DFT results

the aqueous wet-etch step in which water, with help from H$_3$PO$_4$, breaks the Si-O bond of the low-k OSG model Si(CH$_3$)(OH)$_2$-OSiH$_3$ (3 further explicit waters, etchant at 1 mol/L, associative path) was studied in r2SCAN-D4/SMD//B3LYP-D4 (remark: this method missed its lab check), where its Gibbs energy barrier at 25 °C (largest rise from the reactants or any minimum reached first) equals 88.9 kJ/mol and its log10 of the Eyring rate per bond in s⁻¹ (25 °C, 1 mol/L of etchant) equals -2.8.
Si–Si bond breaking by F⁻ attack on SiH$_2$(SiH$_3$)-SiH$_3$ in water (cluster model for Si) (1 further explicit water, etchant at 1 mol/L, associative path) was studied in DLPNO-CCSD(T)/CBS//B3LYP-D4 plus ωB97M-V/SMD solvation (remark: this method missed its lab check; rough, as its top isn't a saddle; with so few waters the separated reactants lie too high, so the etchant seems too reactive), where its Gibbs energy barrier at 25 °C (largest rise from the reactants or any minimum reached first) equals 63.9 kJ/mol and its log10 of the Eyring rate per bond in s⁻¹ (25 °C, 1 mol/L of etchant) equals 1.6.
the aqueous cleavage of the Si-N bond of SiCl(OH)2-NHSiH3 (a cluster model of nitride with leftover Cl) by F⁻ (3 further explicit waters, etchant at 1 mol/L, associative path) was studied in DLPNO-CCSD(T)/CBS//B3LYP-D4 plus ωB97M-V/SMD solvation (remark: this method missed its lab check; a lower path may exist; ωB97M-V's Si-N barriers are far below those from measured etch rates), where its Gibbs energy barrier at 25 °C (largest rise from the reactants or any minimum reached first) equals 88.4 kJ/mol and its log10 of the Eyring rate per bond in s⁻¹ (25 °C, 1 mol/L of etchant) equals -2.7.
the aqueous oxidation of the Si-H bond of Si(AsH2)(SiH3)(OH)-H (a cluster model of silicon with arsenic) by H2O2 (3 further explicit waters, etchant at 1 mol/L, an alternative to the lowest path found, one-step oxidation) was studied in PBE0-D3(BJ)/SMD//B3LYP-D4 (remark: this method missed its lab check), where its Gibbs energy barrier at 25 °C (largest rise from the reactants or any minimum reached first) equals 126.0 kJ/mol.